- tetragonal potassium bifluoride: r2SCAN+D4 (remark: the highest of several in any direction) long-wavelength LO phonon frequency ω_LO 1704 cm⁻¹
- rock-salt ytterbium monosulfide: revTPSS (remark: the same as its TO mode, since it is a metal in this method) long-wavelength LO phonon frequency ω_LO 245 cm⁻¹; vs observed: zone-centre LO phonon = 272 cm⁻¹ (IR)
- B1 niobium carbide: rVV10 (remark: the same as its TO mode, since it is a metal in this method) long-wavelength LO phonon frequency ω_LO 498 cm⁻¹
- SrBi2Nb2O9 in Cmc21: BLYP (remark: the highest of several in any direction) long-wavelength LO phonon frequency ω_LO 819 cm⁻¹
- NiWO4 in P2/c: PBE0 (remark: the highest of several in any direction) long-wavelength LO phonon frequency ω_LO 925 cm⁻¹
- layered lithium cobalt oxide: r2SCAN+U (remark: the highest of several in any direction) long-wavelength LO phonon frequency ω_LO 713 cm⁻¹
- lithium trivanadate in P21/m, monoclinic: PBE+U (remark: the highest of several in any direction) long-wavelength LO phonon frequency ω_LO 1026 cm⁻¹
- xenotime yttrium phosphate in I41/amd, tetragonal: RPBE (remark: the highest of several in any direction) long-wavelength LO phonon frequency ω_LO 1115 cm⁻¹
- chalcopyrite copper iron sulfide: r2SCAN+D4 (remark: the highest of several in any direction; with PBEsol+U's ε∞) long-wavelength LO phonon frequency ω_LO 390 cm⁻¹
- zinc manganite in I41/amd, tetragonal: DFT-r2SCAN (remark: the highest of several in any direction; with HSE06's ε∞) long-wavelength LO phonon frequency ω_LO 736 cm⁻¹
- KPb2Cl5 in P21/c: HSE06+D3 (remark: it relaxed far from the starting structure; the highest of several in any direction) long-wavelength LO phonon frequency ω_LO 236 cm⁻¹
- double perovskite Ba2MgWO6 in Fm-3m: r2SCAN0 (remark: the highest of several) long-wavelength LO phonon frequency ω_LO 729 cm⁻¹
- ytterbium telluride in Fm-3m, cubic: LAK (remark: the same as its TO mode, since it is a metal in this method) long-wavelength LO phonon frequency ω_LO 107 cm⁻¹; vs observed: zone-centre LO phonon = 145 cm⁻¹ (IR)
- orthorhombic antimony selenide in Pnma, orthorhombic: r2SCAN+rVV10 (remark: the highest of several in any direction) long-wavelength LO phonon frequency ω_LO 231 cm⁻¹